Calculated properties

According to DFT-r2SCAN, a Ga atom (neighbours O at 1.84, 1.84 and 1.89 Å; H at 1.60 Å; nearest metal Ga at 3.07 Å; 1.6 Å from the defect) at an O vacancy holding one H (charge 0; as H on metal; the missing O was bonded to 1 In, 1 Ga and 1 Zn; nearest metals Ga at 1.7 Å, Zn at 2.2 Å, In at 2.3 Å, Ga at 2.8 Å and Ga at 3.3 Å) in amorphous InGaZnO4 of low density (5.53 g/cm³) (remark: a learned potential made the glass; it may ionize in a larger cell; this form is never the stable one in HSE06) has a net s spin on the atom (in its PAW sphere) of 0.014 electrons, a net p spin on the atom (in its PAW sphere) of 0.019 electrons and a net d spin on the atom (in its PAW sphere) of 0.002 electrons.